LiFe3O4 (space group P-1) was studied in r2SCAN+U, where its cell volume per atom equals 9.8 Å³ per atom. tetragonal SrAl2Si2 (space group P4/nmm, tetragonal) was studied in r2SCAN, where its cell volume per atom equals 20.9 Å³ per atom. Ru3Sb2TeS3 (space group Pc) was studied in PBE, where its cell volume per atom equals 19.1 Å³ per atom. Within r2SCAN, tetragonal CaMnGa2Si (space group P4/nmm, tetragonal) is found to have a cell volume per atom of 18.8 Å³ per atom.